Simulation summary

[r²SCAN] GdYCu₂O₄ (P-3m1, No. 164), temperature: 300 (remark: without scattering by spins): maximum directional lattice thermal conductivity at 300 K from the Boltzmann transport equation with r2SCAN = 16.04 W/(m·K), κL (avg., isotopically pure, 300 K, r2SCAN-BTE) = 15.28 W/(m·K), r2SCAN-BTE κl ∥ a at 300 K = 14.50 W/(m·K), κL along b at 300 K (r2SCAN, phonon BTE) = 14.50 W/(m·K), c-axis lattice thermal conductivity at 300 K from the Boltzmann transport equation with r2SCAN = 16.04 W/(m·K)
[r²SCAN] PtGe₂O₆ (P4₂/mnm, No. 136), temperature: 300: maximum directional lattice thermal conductivity at 300 K from the Boltzmann transport equation with r2SCAN = 44.16 W/(m·K), κL (avg., isotopically pure, 300 K, r2SCAN-BTE) = 37.13 W/(m·K), 4-phonon to total scattering rate ratio for heat-carrying modes (phonon BTE, r2SCAN, 300 K) = 3.6 %, phonon MFP at 50% of cumulative κL at 300 K from the Boltzmann transport equation with r2SCAN = 90.9 nm, r2SCAN-BTE κl ∥ a at 300 K = 31.73 W/(m·K), κL along b at 300 K (r2SCAN, phonon BTE) = 31.73 W/(m·K)